First-principles data

PBE run on TlMnO3 in R3c finished: average volume per atom = 12 Å³ per atom